According to DD-PBE0 on HSE06 geometries, Mg on Si's site next to N on O's site in alpha-quartz SiO2 (P3221) (charge +1, spin 1, about C1 symmetry, nucleus: O with 2 Si at 1.60 to 1.64 Å, 2.82 Å from the atom with the most spin) has an isotropic ¹⁷O hyperfine coupling a of -3.27 MHz, an axial ¹⁷O hyperfine coupling b (A∥ = a + 2b) of -0.76 MHz, a quadrupole coupling eQVzz/h of ¹⁷O of -6.30 MHz and a net spin on the atom (in its Voronoi cell) of 0.007 electrons.
At the DD-PBE0 on HSE06 geometries level, H_i-Si_Hf in monoclinic hafnium oxide (charge 0, spin 1/2, about C1 symmetry, nucleus: O with 3 Hf at 2.10 to 2.18 Å, 2.55 Å from the atom with the most spin) (remark: this charge is never the stable one) shows an isotropic ¹⁷O hyperfine coupling a of -23.9 MHz, an axial ¹⁷O hyperfine coupling b (A∥ = a + 2b) of -5.11 MHz, a quadrupole coupling eQVzz/h of ¹⁷O of 0.96 MHz and a net spin on the atom (in its Voronoi cell) of 0.040 electrons.